LaCmS3 (space group Pnma) by DFT (r2SCAN) => abs(m_s) on Cm (SOC) 6.53 Bohr magnetons
Pt2CoFe2 (space group #12) by DFT (r2SCAN) => Fe-site μ_spin magnitude (incl. SOC) 3.21 Bohr magnetons, Co-site μ_spin magnitude (incl. SOC) 2.00 Bohr magnetons, Pt-site μ_spin magnitude (incl. SOC) 0.36 Bohr magnetons, total spin mag. moment incl. SO coupling 8.72 μB per formula unit
MgCoRuSn (space group F-43m) by DFT (r2SCAN) => Co-site μ_spin magnitude (incl. SOC) 1.25 Bohr magnetons
EuYAuTe3 (space group Cmcm) by r²SCAN+rVV10 => Eu-site μ_spin magnitude (incl. SOC) 6.90 Bohr magnetons, total spin mag. moment incl. SO coupling 6.98 μB per formula unit